Task: estimate the optB88-vdW//rev-vdW-DF2 result for the elementary step CH2CCH* + * → CHCCH* + H* on Mo(111) (remark: the same calculation in rev-vdW-DF2 missed its lab check).
Answer: activation energy from the adsorbed reactant 0.72 eV

Q: What does r2SCAN+rVV10//rev-vdW-DF2 give for the reaction Ru(C6H6)(chd)* → Ru(chd)* + C6H6* on Ru(0001) precovered with 7.5 O per nm² (1.59 nm² cell, chd: 1,3-cyclohexadiene) (remark: the same calculation in rev-vdW-DF2 missed its lab check on clean surfaces' barriers; DFT didn't follow the whole path; the saddle is mainly another motion than the bond's breaking)?
A: The activation energy from the adsorbed reactant is 1.24 eV.